At the PET-OMat-S (machine-learned potential) level, PbZnTe$_{2}$ [R-3m, No. 166] (at 4 GPa) shows an average volume per atom of 27.2 A^3/atom.
According to PBE+D3(BJ), MoReS$_{4}$ [Cm, No. 8] (+1% biaxial strain in the (100) plane, other dimensions held) has an average nearest-neighbor distance of 2.389 Å, a shortest bond length from Mo to its first coordination sphere of 2.401 Å and a longest Mo–X distance (X = first-shell neighbor) of 2.452 Å.